{"formula": "pyrochlore Hf2Nd2O7", "xc": "r2SCAN meta-GGA", "volume [Å³/atom]": 13.8}
{"formula": "GaSnAsO6", "sg": "P312", "case": "(11-20) surface", "xc": "r2SCAN meta-GGA", "ionization energy [eV]": 8.13}
{"formula": "TiSi3C4", "sg": "P3m1", "case": "(01-11) surface", "xc": "r2SCAN meta-GGA", "remark": "may be polar", "surface energy [J/m2]": 2.56}
{"formula": "rhombohedral GeO8Pd3", "sg": "R-3m", "xc": "r2SCAN meta-GGA", "shear modulus [GPa]": 60, "Young's modulus [GPa]": 150}
{"formula": "monoclinic OsP4Pt", "sg": "P21", "xc": "HSE06 hybrid DFT", "computed band gap [eV]": 1.17}
{"formula": "monoclinic BeHfLuO6Sc", "sg": "P21", "xc": "r2SCAN meta-GGA", "shear modulus [GPa]": 68, "Young's modulus [GPa]": 170}
{"formula": "SiC", "sg": "P6222", "case": "gap: HSE06, wavelength: 589, thickness: 500", "measured": "SiC (phase not stated): size of the birefringence = 0.043 (single crystal, at 589 nm); SiC (trigonal): refractive index = 2.654 (293 K)", "xc": "an independent-particle absorption spectrum (r2SCAN, shifted to HSE06's gap)", "computed height of the onset of absorption above the band gap [eV]": 2.38, "refractive index at 589 nm": 3.18, "birefringence at 589 nm": 0.013}
{"formula": "cubic O3Pb2Rb2", "sg": "I213", "case": "temperature: 300", "xc": "Boltzmann equation in PET-MAD, on a structure that the potential relaxed and DFT didn't", "mean lattice thermal conductivity at 300 K by the Boltzmann equation in a learned potential [W/(m K)]": 0.83, "lattice thermal conductivity in its best direction at 300 K by the Boltzmann equation in a learned potential [W/(m K)]": 0.83, "lattice thermal conductivity in its worst direction at 300 K by the Boltzmann equation in a learned potential [W/(m K)]": 0.83, "ratio of the best direction's lattice thermal conductivity to the worst's at 300 K by the Boltzmann equation in a learned potential": 1.00, "mean lattice thermal conductivity with one isotope of each element at 300 K by the Boltzmann equation in a learned potential [W/(m K)]": 0.83, "mean width of the phonons, as a share of their frequency, at 300 K by the Boltzmann equation in a learned potential [%]": 7.27}
{"formula": "cubic BrMoS", "sg": "F-43m", "xc": "r2SCAN meta-GGA", "density [g/cm³]": 5.48, "energy above competing phases [meV/atom]": -24, "cohesive energy [eV/atom]": 4.23}
{"formula": "CInTi2 MAX phase", "case": "element: In", "xc": "r2SCAN, harmonic", "lowest optical phonon at Γ (negative if imaginary) by r2SCAN [cm⁻¹]": 67, "highest phonon at Γ without the LO shift by r2SCAN [cm⁻¹]": 632, "lowest phonon among the waves that double the cell (negative if imaginary) by r2SCAN [cm⁻¹]": 43, "most imaginary phonon (negative, or 0 if there is none) by r2SCAN [cm⁻¹]": 0, "top of the phonon spectrum by r2SCAN [cm⁻¹]": 652, "mean phonon frequency by r2SCAN [cm⁻¹]": 313}
{"formula": "MoGeSi", "sg": "P4/nmm", "xc": "r2SCAN meta-GGA", "density [g/cm³]": 7.26, "energy above competing phases [meV/atom]": -6, "cohesive energy [eV/atom]": 5.04, "states at Fermi level [per eV per atom]": 0.12}
{"formula": "LiLu2CH3", "sg": "P63/mmc", "xc": "HISS", "computed band gap by HISS [eV]": 0.32, "computed excess of the least direct gap over the band gap by HISS [eV]": 1.36}
{"formula": "monoclinic C2Li2O4", "sg": "P21/c", "xc": "r2SCAN meta-GGA", "bulk modulus [GPa]": 52}
{"formula": "Hg2Ni3SbO8", "sg": "P43212", "xc": "r2SCAN+U", "formation energy [eV/atom]": -1.08}
{"formula": "tetragonal Nb2TeTi", "sg": "P4/nmm", "xc": "r2SCAN+rVV10", "volume [Å³/atom]": 20.4}
{"formula": "LaMn3", "sg": "Pm", "xc": "r2SCAN meta-GGA", "formation energy [eV/atom]": 0.11}
{"formula": "Cd5P2I4", "sg": "Cm", "xc": "a fit to the RPA's screening (on r2SCAN's bands)", "inverse range of the screening [Å⁻¹]": 1.14}
{"formula": "Ca2LuSe2S", "sg": "P-3m1", "xc": "r2SCAN, from the optical spectrum", "plasma energy of the free electrons [eV]": 3.51}
{"formula": "tetragonal N2VZn", "sg": "I-42d", "case": "(101) slab", "xc": "r2SCAN meta-GGA", "surface energy [J/m2]": 1.56}
{"formula": "monoclinic CsHf3O8Sc", "sg": "Cm", "case": "(001) slab", "xc": "r2SCAN meta-GGA", "remark": "may be polar", "surface energy [J/m2]": 1.16}
{"formula": "rhombohedral LuO6Pb2Ta", "sg": "R3", "case": "(01-15) slab", "xc": "r2SCAN meta-GGA", "surface energy [J/m2]": 1.04}
{"formula": "Ni3Be2Si", "sg": "P-3m1", "case": "(10-12) surface, no spin", "xc": "r2SCAN meta-GGA", "work function [eV]": 5.09}
{"formula": "trigonal Ba2PdRb6", "sg": "P-3m1", "xc": "r2SCAN+rVV10", "density [g/cm³]": 2.28, "energy above competing phases [meV/atom]": 24, "cohesive energy [eV/atom]": 1.66, "states at Fermi level [per eV per atom]": 0.72}
{"formula": "monoclinic S6Sb4Se", "sg": "P2", "case": "(001) slab", "xc": "r2SCAN+rVV10", "surface energy [J/m2]": 0.12}